DFT results

Formula; Symmetry; System; Method; Remark; Result
VHf2S4Se2; P-3m1; neutral point defect Hf_V, 36-atom cell; HSE06+D3(BJ); -; "density of states within about 0.4 eV of the Fermi energy 0.092 states/eV per atom; DOS spin polarization near E_F 42.81 %; total spin magnetic moment of the cell 3.567 μ_B; maximum local spin moment 1.618 μ_B"
Cu3Pd2Ba; P6/mmm; -; DFT-PBEsol; -; density of states within about 0.4 eV of the Fermi energy 0.315 states/eV per atom
Sr2CaPt6PdB2; P-1; -; DFT-PBEsol; -; density of states within about 0.4 eV of the Fermi energy 0.243 states/eV per atom
W4V2CN5; P3m1; point defect S_N (site 5 of 5), 20% S; MS-B86bl; -; density of states within about 0.4 eV of the Fermi energy 0.353 states/eV per atom
uranium oxide telluride; P4/nmm; point defect S_O, 1 in 8; DFT-PBEsol; -; "density of states within about 0.4 eV of the Fermi energy 1.692 states/eV per atom; DOS spin polarization near E_F 92.07 %; total spin magnetic moment of the cell 15.98 μ_B; maximum local spin moment 1.640 μ_B"
WVSi4; P4/mmm; point defect Ga_Si (next to 5 Si, 1 V and 4 W), 1 in 16; DFT (r2SCAN); -; density of states within about 0.4 eV of the Fermi energy 0.315 states/eV per atom
body-centered cubic gold; -; -; TM; doubtful; density of states within about 0.4 eV of the Fermi energy 0.302 states/eV per atom
Ni8Fe4Y; C2/m; neutral point defect V_Fe, 26-atom cell; DFT-PBEsol; doubtful: it relaxed to a cell whose proportions differ from the given one's by over 8%; "density of states within about 0.4 eV of the Fermi energy 1.088 states/eV per atom; DOS spin polarization near E_F -49.45 %; total spin magnetic moment of the cell 25.22 μ_B; maximum local spin moment 2.629 μ_B"
MnTiSc2Si2; P-4m2; point defect Cu_Mn, 1 in 4; DFT-PBEsol; -; "density of states within about 0.4 eV of the Fermi energy 0.825 states/eV per atom; DOS spin polarization near E_F -1.40 %; total spin magnetic moment of the cell 0.709 μ_B; maximum local spin moment 1.046 μ_B"
Ga3CoY4; Pmm2; neutral point defect V_Ga (site 1 of 3), 32-atom cell; DFT (r2SCAN); -; density of states within about 0.4 eV of the Fermi energy 0.857 states/eV per atom
La8Ge5Bi; I-4; -; DFT (LDA); -; density of states within about 0.4 eV of the Fermi energy 0.624 states/eV per atom
NbTi4Hf2N7; I4mm; -; DFT (r2SCAN); -; density of states within about 0.4 eV of the Fermi energy 0.401 states/eV per atom
Mg14GaSn; P-6m2; neutral Ga-on-Mg antisite (next to 12 Mg), 32-atom cell; DFT (LDA); -; density of states within about 0.4 eV of the Fermi energy 0.420 states/eV per atom
Nb2W2CN3; P3m1; Bi substituting for W (site 1 of 4), 25% Bi; DFT-PBEsol; -; density of states within about 0.4 eV of the Fermi energy 0.287 states/eV per atom
Al3NiFe2; P4/mmm; point defect In_Al (next to 6 Al and 8 Fe), 1 in 12; AM05; -; "density of states within about 0.4 eV of the Fermi energy 0.847 states/eV per atom; DOS spin polarization near E_F -34.58 %; total spin magnetic moment of the cell 3.325 μ_B; maximum local spin moment 0.448 μ_B"
ZnSc2Y; P4/mmm; neutral point defect Y_Zn, 32-atom cell; DFT (r2SCAN); -; density of states within about 0.4 eV of the Fermi energy 1.185 states/eV per atom